Computed values

Task: estimate the r2SCAN+rVV10 result for K₂TaNbO₆ in #123 (+3.6% shear strain between [100] and [001]).
Answer: elastic strain energy 5.283 meV per atom and shearing stress 3.666 GPa

Task: estimate the PET-MAD-S 1.6 (machine-learned potential) result for Pb₂O₃ (dilead trioxide) in #63 (-1% uniaxial strain along [100]).
Answer: elastic strain energy 0.994 meV per atom and uniaxial tensile stress (negative in compression) -2.050 GPa

Task: estimate the PBE+D3(BJ) result for B1 magnesium monoxide (-0.8% uniaxial strain along [111]).
Answer: elastic strain energy 0.631 meV per atom and uniaxial tensile stress (negative in compression) -2.753 GPa

Task: estimate the PBEsol result for a two-dimensional (2D) nanosheet of Sn₃PbS₂Se₂ (+4.5% biaxial strain in its plane).
Answer: elastic strain energy 26.97 meV per atom and mean normal membrane stress (tension positive) 1.988 N/m